According to r2SCAN+U, orthorhombic potassium magnesium vanadium fluoride KMgVF6 (space group Imma) has an electron DOS effective mass of 32 m0, a Nc at room temperature of 4.6e+21 cm⁻³, an energy of the next same-spin conduction band above the lowest conduction band of 1.24 eV, a hole density-of-states effective mass of 37 m0, a Nv at room temperature of 5.8e+21 cm⁻³ and a VB1–VB2 splitting in the spin channel of the VBM of 0.06 eV.
At the r²SCAN level, Mg2ZnSe2S (space group Cmc21) shows an electron DOS effective mass of 0.22 m0, a Nc at room temperature of 2.5e+18 cm⁻³, a ΔE to next CB of 0.96 eV, an effective mass of holes of 1.1 m0, a hole density-of-states effective mass of 1.5 m0 and a Nv at room temperature of 4.4e+19 cm⁻³.
According to r²SCAN, cubic Cs2LiCr(CN)6 (space group Fm-3m) has an electron DOS effective mass of 3.0 m0, a Nc at room temperature of 1.3e+20 cm⁻³, an energy of the next same-spin conduction band above the lowest conduction band of 0.10 eV, an effective mass of holes of 6.1 m0, a hole density-of-states effective mass of 5.8 m0 and a Nv at room temperature of 3.5e+20 cm⁻³.
According to r²SCAN, AgCuO2 (space group P63/mmc) has an electron DOS effective mass of 2.8 m0, a Nc at room temperature of 1.2e+20 cm⁻³, an energy of the next same-spin conduction band above the lowest conduction band of 1.14 eV, an effective mass of holes of 0.66 m0, a hole density-of-states effective mass of 2.2 m0 and a Nv at room temperature of 8.2e+19 cm⁻³.
At the r2SCAN+rVV10 level, Sr3Bi2Se6 (space group R-3m) shows an electron DOS effective mass of 0.38 m0, a Nc at room temperature of 5.8e+18 cm⁻³, a ΔE to next CB of 0.02 eV, an effective mass of holes of 0.82 m0, a hole density-of-states effective mass of 0.94 m0 and a Nv at room temperature of 2.3e+19 cm⁻³.
According to r²SCAN, monoclinic tantalum oxide Ta2O5 (space group Cm) has an electron DOS effective mass of 4.8 m0, a Nc at room temperature of 2.6e+20 cm⁻³, a ΔE to next CB of 0.31 eV, an effective mass of holes of 3.3 m0, a hole density-of-states effective mass of 5.0 m0 and a Nv at room temperature of 2.8e+20 cm⁻³.
According to r2SCAN+rVV10, Cs3Sc2NpSe6 (space group C2/m) has an electron DOS effective mass of 1.3 m0, a Nc at room temperature of 3.9e+19 cm⁻³, an energy of the next same-spin conduction band above the lowest conduction band of 0.16 eV, an effective mass of holes of 5.5 m0, a hole density-of-states effective mass of 5.1 m0 and a Nv at room temperature of 2.9e+20 cm⁻³.
According to r²SCAN, tetragonal rubidium thallium cerium fluoride RbTlCeF6 (space group P4_2nm) has an electron DOS effective mass of 49 m0, a Nc at room temperature of 8.7e+21 cm⁻³, a ΔE to next CB of 0.00 eV, an effective mass of holes of 17 m0, a hole density-of-states effective mass of 21 m0 and a Nv at room temperature of 2.5e+21 cm⁻³.
According to r²SCAN, monoclinic sodium uranium tin sulfide Na3USn2S6 (space group C2/m) has an electron DOS effective mass of 13 m0, a Nc at room temperature of 1.2e+21 cm⁻³, an energy of the next same-spin conduction band above the lowest conduction band of 0.00 eV, an effective mass of holes of 0.94 m0, a hole density-of-states effective mass of 2.6 m0 and a Nv at room temperature of 1.1e+20 cm⁻³.
According to r²SCAN, trigonal PmPdSbO6 (space group P-31c) has an electron DOS effective mass of 8.4 m0, a Nc at room temperature of 6.1e+20 cm⁻³, a ΔE to next CB of 0.01 eV, an effective mass of holes of 4.9 m0, a hole density-of-states effective mass of 15 m0 and a Nv at room temperature of 1.4e+21 cm⁻³.
At the r2SCAN+U level, Ba2CaV2Si4O14 (space group P1) shows an electron DOS effective mass of 9.7 m0, a Nc at room temperature of 7.6e+20 cm⁻³, an energy of the next same-spin conduction band above the lowest conduction band of 0.44 eV, an E_CBM(opposite spin) − E_CBM of 0.02 eV, an effective mass of holes of 33 m0 and a hole density-of-states effective mass of 15 m0.
At the r2SCAN+rVV10 level, monoclinic cesium promethium tin sulfide CsPmSnS3 (space group P2_1/m) shows an electron DOS effective mass of 0.95 m0, a Nc at room temperature of 2.3e+19 cm⁻³, a ΔE to next CB of 0.48 eV, an effective mass of holes of 1.4 m0, a hole density-of-states effective mass of 4.9 m0 and a Nv at room temperature of 2.7e+20 cm⁻³.
According to r2SCAN+U+rVV10, triclinic MoOSeCl7 (space group P-1) has an electron DOS effective mass of 12 m0, a Nc at room temperature of 1e+21 cm⁻³, an energy of the next same-spin conduction band above the lowest conduction band of 0.02 eV, an effective mass of holes of 20 m0, a hole density-of-states effective mass of 13 m0 and a Nv at room temperature of 1.2e+21 cm⁻³.
At the r²SCAN level, Na3CrPu2Se6 (space group C2/m) shows an electron DOS effective mass of 2.5 m0, a Nc at room temperature of 1e+20 cm⁻³, an energy of the next same-spin conduction band above the lowest conduction band of 0.02 eV, an E_CBM(opposite spin) − E_CBM of 1.22 eV, an effective mass of holes of 0.71 m0 and a hole density-of-states effective mass of 0.64 m0.
According to r²SCAN, rhombohedral thallium lead molybdenum oxide Tl2PbMo2O8 (space group R-3m) has an electron DOS effective mass of 5.7 m0, a Nc at room temperature of 3.4e+20 cm⁻³, a ΔE to next CB of 0.00 eV, an effective mass of holes of 2.2 m0, a hole density-of-states effective mass of 5.9 m0 and a Nv at room temperature of 3.6e+20 cm⁻³.
At the r²SCAN level, rock-salt CaS shows an electron DOS effective mass of 1.1 m0, a Nc at room temperature of 2.8e+19 cm⁻³, a ΔE to next CB of 3.20 eV, an effective mass of holes of 0.88 m0, a hole density-of-states effective mass of 1.8 m0 and a Nv at room temperature of 5.8e+19 cm⁻³.
At the r²SCAN level, orthorhombic Sr3LaZnRuO8 (space group Amm2) shows an electron DOS effective mass of 5.1 m0, a Nc at room temperature of 2.9e+20 cm⁻³, an energy of the next same-spin conduction band above the lowest conduction band of 0.01 eV, an effective mass of holes of 2.9 m0, a hole density-of-states effective mass of 4.7 m0 and a Nv at room temperature of 2.6e+20 cm⁻³.
According to r²SCAN, tetragonal Na4OBr2 (space group I4/mmm) has an electron DOS effective mass of 0.34 m0, a Nc at room temperature of 5e+18 cm⁻³, a ΔE to next CB of 2.34 eV, an effective mass of holes of 5.8 m0, a hole density-of-states effective mass of 12 m0 and a Nv at room temperature of 9.9e+20 cm⁻³.
According to r2SCAN+rVV10, hexagonal Sr7Br2Cl12 (space group P-6) has an electron DOS effective mass of 0.51 m0, a Nc at room temperature of 9.1e+18 cm⁻³, a ΔE to next CB of 0.26 eV, an effective mass of holes of 7.4 m0, a hole density-of-states effective mass of 8.5 m0 and a Nv at room temperature of 6.2e+20 cm⁻³.
According to r2SCAN+U+rVV10, trigonal CsMnSbCl6 (space group P312) has an electron DOS effective mass of 2.1 m0, a Nc at room temperature of 7.9e+19 cm⁻³, an energy of the next same-spin conduction band above the lowest conduction band of 0.15 eV, an E_CBM(opposite spin) − E_CBM of 0.02 eV, an effective mass of holes of 33 m0 and a hole density-of-states effective mass of 17 m0.
At the r²SCAN level, tetragonal BaAgSF (space group P4/nmm) shows an electron DOS effective mass of 0.43 m0, a Nc at room temperature of 7.1e+18 cm⁻³, a ΔE to next CB of 1.26 eV, an effective mass of holes of 1.2 m0, a hole density-of-states effective mass of 3.5 m0 and a Nv at room temperature of 1.6e+20 cm⁻³.
At the r2SCAN+rVV10 level, rhombohedral Zn(NO3)2 (space group R3) shows an electron DOS effective mass of 2.8 m0, a Nc at room temperature of 1.2e+20 cm⁻³, a ΔE to next CB of 1.58 eV, an effective mass of holes of 3.6 m0, a hole density-of-states effective mass of 12 m0 and a Nv at room temperature of 1e+21 cm⁻³.
At the r²SCAN level, monoclinic NaSmP2S6 (space group P2_1/c) shows an electron DOS effective mass of 4.8 m0, a Nc at room temperature of 2.6e+20 cm⁻³, a ΔE to next CB of 0.00 eV, an effective mass of holes of 2.4 m0, a hole density-of-states effective mass of 5.2 m0 and a Nv at room temperature of 3e+20 cm⁻³.
According to r²SCAN, MgCdS2 (space group Pna21) has an electron DOS effective mass of 0.25 m0, a Nc at room temperature of 3.2e+18 cm⁻³, a ΔE to next CB of 1.21 eV, an effective mass of holes of 1.8 m0, a hole density-of-states effective mass of 3.0 m0 and a Nv at room temperature of 1.3e+20 cm⁻³.